{"formula": "single H atom trapped in an O vacancy in low-density amorphous InGaZnO4 (5.24 g cm⁻³)", "case": "mean over 3 sites with 2 In + 2 Zn around the site", "xc": "HSE06", "remark": "a learned potential made the glass; not checked against measurements", "reaction energy per H for filling the vacancy from H2 gas (negative = favorable), charge state 0 when empty and +1 when filled, Fermi level at the CBM [eV]": -0.07, "reaction energy per H for filling the vacancy from H2 gas (negative = favorable), charge state +2 when empty and +1 when filled, Fermi level at the CBM [eV]": -0.74}
{"formula": "an O vacancy holding one H in amorphous In-Zn oxide (In:Zn = 1:3)", "case": "mean over 6 sites with 1 In + 3 Zn around the site", "xc": "HSE06", "remark": "a learned potential made the glass; not checked against measurements", "reaction energy per H for filling the vacancy from H2 gas (negative = favorable), charge state 0 when empty and +1 when filled, Fermi level at the CBM [eV]": -0.70, "reaction energy per H for filling the vacancy from H2 gas (negative = favorable), charge state +2 when empty and +1 when filled, Fermi level at the CBM [eV]": -0.40}
{"formula": "O vacancy occupied by a single H atom in amorphous In-Ga-Zn-O (In:Ga:Zn = 1:4:1)", "case": "mean over 3 sites with 2 Ga + 1 Zn around the site", "xc": "HSE06", "remark": "a learned potential made the glass; not checked against measurements", "reaction energy per H for filling the vacancy from H2 gas (negative = favorable), charge state 0 when empty and +1 when filled, Fermi level at the CBM [eV]": 0.15, "reaction energy per H for filling the vacancy from H2 gas (negative = favorable), charge state +2 when empty and +1 when filled, Fermi level at the CBM [eV]": -0.82}
{"formula": "O vacancy occupied by two H in amorphous In-Ga-Zn oxide with In:Ga:Zn = 1:1:2", "case": "mean over sites", "xc": "HSE06 (relaxed in HSE06)", "remark": "a learned potential made the glass; not checked against measurements", "reaction energy per H for filling the vacancy from H2 gas (negative = favorable), charge state 0 when empty and 0 when filled, Fermi level at the CBM [eV]": 0.15, "reaction energy per H for filling the vacancy from H2 gas (negative = favorable), charge state +2 when empty and 0 when filled, Fermi level at the CBM [eV]": -0.19}